First-principles data

r2SCAN+rVV10 run on a free-standing (011) film of 8 cation layers cut from polar orthorhombic (Pca21) Hf0.5Zr0.5O2, polar axis c, Hf and Zr in alternate planes, with 5 H2O taken up on each face per 37 Å² cell (remark: not checked against measurements) finished: normalised mid-film polar displacement δ/δ_bulk along the bulk displacement direction = 66 %, magnitude of the cation off-centring relative to the anions, parallel to the surface, at the centre of the film = 0.201 Å, polar displacement of cations relative to anions at the film center, toward the positive surface = 0.071 Å
r2SCAN+rVV10 run on freestanding (101)-oriented HfO2 thin film 8 cation layers thick, cut from the ferroelectric orthorhombic Pca2_1 phase, polar axis along c, N-for-O substitution on the positive face and H⁺ adsorption on the negative face, 1 of each per 36 Å² cell (remark: not checked against measurements) finished: normalised mid-film polar displacement δ/δ_bulk along the bulk displacement direction = 101 %, magnitude of the cation off-centring relative to the anions, parallel to the surface, at the centre of the film = 0.195 Å, polar displacement of cations relative to anions at the film center, toward the positive surface = 0.213 Å